Q: What does r2SCAN+rVV10 give for the reaction B-C + NH3 → B-NH2 + H-C of one molecule with one B-C bond in H-containing amorphous SiBCN (8 at.% H, simulated as Si28B24N54C8H10) (at one 1.72 Å bond picked for a low transition state, with the attacked B bonded to 1 N and 2 C, and the leaving C to 4 B at angles of 87°, 109° and 119° to the bond, with the molecule beside it, before it reacts) (remark: the glass is a bond-switching model)?
A: The attacked-B Bader charge is 1.93 e, the partial charge (Bader) on the leaving C is -2.40 e, the q_Bader(N of the molecule) is -1.44 e and the Bader effective charge of the H atom that undergoes transfer is 0.51 e.

Task: estimate the r2SCAN+rVV10 result for the reaction B-O + NH3 → B-NH2 + H-O of one molecule with one B-O bond in amorphous Si28B6P4O75 (BPSG, 3 B : 2 P : 14 Si) (at one 1.38 Å bond picked for a low transition state, with the attacked B bonded to 3 O, and the leaving O to 1 B and 1 P at an angle of 140° to the bond, before the molecule comes) (remark: the glass is a bond-switching model).
Answer: attacked-B Bader charge 2.44 e and partial charge (Bader) on the leaving O -1.59 e

Task: estimate the r2SCAN+rVV10 result for the reaction B-N + H2 → B-H + H-N of one molecule with one B-N bond in amorphous sp²-bonded BN (at one 1.48 Å bond picked for a low transition state, with the attacked B bonded to 3 N, and the leaving N to 3 B at angles of 102° and 143° to the bond, with the molecule beside it, before it reacts) (remark: the glass is a bond-switching model).
Answer: attacked-B Bader charge 2.28 e, partial charge (Bader) on the leaving N -2.26 e, atoms-in-molecules (AIM) net charge of the molecule's attacking hydrogen -0.03 e and Bader effective charge of the H atom that undergoes transfer 0.02 e

Q: What does r2SCAN+rVV10 give for the reaction B-O + NH3 → B-NH2 + H-O of one molecule with one B-O bond in borosilicate glass with four B to 15 Si (modelled as Si30B8O72) (at one 1.37 Å bond picked for a low transition state, with the attacked B bonded to 3 O, and the leaving O to 1 B and 1 Si at an angle of 124° to the bond, with the molecule beside it, before it reacts) (remark: the glass is a bond-switching model)?
A: The attacked-B Bader charge is 2.44 e, the partial charge (Bader) on the leaving O is -1.62 e, the q_Bader(N of the molecule) is -1.34 e and the Bader effective charge of the H atom that undergoes transfer is 0.49 e.